hybrid DFT (HSE06) predicts that La2WN4 (Fddd) has a cell volume per atom of 16.9 Å^3/atom.

DFT (PBEsol) gives Cu3 In2 Pd4 (C2/m, no. 12) a cell volume per atom of 14.6 Å^3/atom.

optB88-vdW predicts that a 2D sheet of Hf1 Pt4 S4 Se6 (Cm, no. 8) (1 layer) has a conduction-band effective mass of 0.55 m₀.

DFT (LDA) gives the (11-20) surface plane of In3 Ni1 Pd1 (P-3m1, no. 164) (4.4 Å film) a vacuum work function of 4.43 eV.

r²SCAN+D3(BJ) predicts that Bi substituting for Se (next to 3 Hf) in HfZrSe2Te2 (P-3m1) (1 in 16) has an electronic DOS in a window of about ±0.4 eV centered on the Fermi energy of 0.199 states/eV per atom.

r²SCAN+SOC predicts that the (110) surface plane of Al2 Au1 Sc3 (P4/mmm, no. 123) (7.2 Å film) has a γ_surf of 1.36 J m⁻².

EAM (force field) predicts that Co4 Cu1 Ni2 Pt3 (Cm, no. 8) has a G_Hill of 54.34 GPa, an E_Hill of 149.2 GPa, an ω_max(Γ) of the simulation cell of 296.1 cm^-1, a formation energy referenced to the Cm phases of Co₄Ni₅Cu and Co₄Pt₅Cu of -64.11 meV atom⁻¹, a polycrystalline Poisson's ratio ν (Hill average) of 0.373 and a polycrystalline longitudinal sound velocity of 4.377 km/s.

DFT (r2SCAN) predicts that a neutral Y vacancy (next to 8 Co, 4 P and 4 Si) in Y2Co4Si3P (P4mm) (40-atom cell) (remark: doubtful) has a total spin moment per cell of 4.697 Bohr magnetons and a largest on-site spin moment of 0.680 Bohr magnetons.

MS-PBEl predicts that the (0001) surface of W3Mo2 (R-3m) (4.5 Å film) (remark: doubtful: it includes the strain energy of another functional's geometry) has a γ_surf of 3.64 J m⁻².

DFT (PBEsol) gives a neutral Bi vacancy (V_Bi) in Bi1 Mg1 Rb1 (P4/nmm, no. 129) (24-atom cell, from the pure elements) an E_form of 2.78 eV.

r²SCAN+D3(BJ) predicts that Te substituting for S (site 4 of 4) in BiS2 (C2/m) (1 in 24) has a cell length a of 15.93 Å, a cell length b of 4.040 Å, a c of 11.44 Å, an average nearest-neighbor distance at the doped site of 2.409 Å and a relative change in volume per atom of 1.886 %.

MS1 predicts that Ga1 O5 Sr1 Ta1 (C2/c, no. 15) has a median optical transition energy of 8.749 eV.

DFT (r2SCAN) predicts that In3 P1 Sb2 (Cm, no. 8) has a cell length a of 7.750 Å, a cell length b of 13.45 Å, a c of 7.769 Å, a D_calc of 5.380 g/cc, an average nearest-neighbor distance ⟨d_NN⟩ of 2.673 Å and a β angle of the conventional unit cell of 109.3 degrees.

hybrid DFT (HSE06) gives Mn substituting for Ge in GeSe2 (I-42d) (1 in 16) a computed largest energy gap near the Fermi level of 1.179 eV, a computed HOMO-LUMO energy gap ΔE_HL of 0.492 eV, a total spin moment per cell of 3 Bohr magnetons and a largest on-site spin moment of 3.864 Bohr magnetons. When undoped GeSe2 (amorphous) is measured, the optical gap is 2.2 eV (optical absorption).

EAM (force field) predicts that the (110) surface plane of Pt4 W1 (I4/m, no. 87) (13.2 Å film) has a γ_surf of 2.25 J m⁻².

DFT (r2SCAN) predicts that Cd1 S1 Te2 Zn2 (Imm2, no. 44) has a cell length a of 4.234 Å, a cell length b of 4.293 Å and a c of 18.07 Å.

r²SCAN-L predicts that a Fe-for-Cr substitution (Fe_Cr) in Cr1 Pt7 (Fm-3m, no. 225) (1 in 4) has an electronic DOS in a window of about ±0.4 eV centered on the Fermi energy of 1.314 states/eV per atom, a spin polarization around the Fermi energy of 13.28 %, a total spin moment per cell of 17.47 Bohr magnetons and a largest on-site spin moment of 3.349 Bohr magnetons.

hybrid DFT (HSE06) predicts that an As-for-O substitution (As_O) (site 1 of 6) in Bi2 O12 S3 (C2/c, no. 15) (1 in 24) has a computed HOMO-LUMO energy gap ΔE_HL of 2.440 eV, a total spin moment per cell of 1 Bohr magnetons and a largest on-site spin moment of 0.428 Bohr magnetons.

rVV10 predicts that a Se-for-Br substitution (Se_Br) in Br1 Cl2 Nb1 O1 (C2, no. 5) (1 in 6) has a total spin moment per cell of 1 Bohr magnetons and a largest on-site spin moment of 0.550 Bohr magnetons.

DFT (r2SCAN) gives Ga3 Pu2 Zn1 (R-3m, no. 166) a total magnetic moment per atom of 1.87 μB per atom.

PBEsol+SOC gives a Ga-for-In substitution (Ga_In) in hexagonal GdInO₃ (1 in 6) (remark: doubtful) a total spin moment per cell of 41.73 Bohr magnetons, a largest on-site spin moment of 6.737 Bohr magnetons and a maximum on-site orbital magnetic moment (absolute value) of 0.018 Bohr magnetons.

hybrid DFT (HSE06) gives CsFeCl4 (Pnma) a computed largest energy gap near the Fermi level of 3.550 eV, a computed HOMO-LUMO energy gap ΔE_HL of 3.550 eV and a largest on-site spin moment of 3.897 Bohr magnetons.

DFT (PBEsol) predicts that a Se-for-Cl substitution (Se_Cl) (next to 1 V) in Cl3 F1 K2 V1 (Immm, no. 71) (1 in 15) (remark: not the ground state) has an energy of substitution of 1.33 eV.

r²SCAN+rVV10 gives a 2D sheet of Hf2 S6 V1 (R-3, no. 148) (2 layers) a vacuum work function of 6.33 eV.

TM predicts that Mo1 W1 (Fd-3m, no. 227) (remark: doubtful) has an electronic DOS in a window of about ±0.2 eV centered on the Fermi energy of 0.492 states/eV per atom and a mean magnitude of the group velocity on the Fermi surface of 5.288 10⁵ m/s.

HISS predicts that the (010) surface plane of F3 In1 Tl1 (C2/m, no. 12) (8.7 Å film) has a computed E_gap of 3.61 eV.

DFT (r2SCAN) gives a Hg-for-In substitution (Hg_In) (9-fold site) in In3 La1 Pt1 (I4mm, no. 107) (1 in 15) an electronic DOS in a window of about ±0.4 eV centered on the Fermi energy of 0.456 states/eV per atom.

DFT (PBEsol) predicts that the (11-20) surface plane of Au1 Ga1 S2 (R-3m, no. 166) (7.2 Å film) has a computed E_gap of 1.78 eV.

PBEsol+SOC gives Dy1 Ge2 Ni2 (I4/mmm, no. 139) an electronic DOS in a window of about ±0.4 eV centered on the Fermi energy of 1.564 states/eV per atom, a largest on-site spin moment of 4.571 Bohr magnetons and a maximum on-site orbital magnetic moment (absolute value) of 2.779 Bohr magnetons.

DFT (r2SCAN) gives a Sn-for-Al substitution (Sn_Al) (site 3 of 4) in Al4 C6 Hf2 Zr1 (R3m, no. 160) (1 in 16) an electronic DOS in a window of about ±0.4 eV centered on the Fermi energy of 0.113 states/eV per atom.

DFT (r2SCAN) gives the (10-10) surface plane of Cu4 Hf3 Si2 (P-62m, no. 189) (16.2 Å film) a γ_surf of 2.37 J m⁻².

DFT (r2SCAN) predicts that a neutral C vacancy (V_C) in C1 Mn1 O3 (P2/c, no. 13) (40-atom cell, from the pure elements) (remark: not the ground state) has an E_form of 5.40 eV.